Task: estimate the r²SCAN+rVV10 result for K2CeHfS4 in P2/m, no. 10.
Answer: largest spin moment within a sphere 0.99 μB

Q: What does r²SCAN give for Cd2P3I in C2/c, no. 15?
A: The bulk over shear modulus is 1.80, the longitudinal sound speed is 4.22 km/s, the transverse sound speed is 2.38 km/s, the mean sound speed is 2.65 km/s, the Debye temperature is 273 K and the minimum lattice thermal conductivity is 0.60 W/(m K).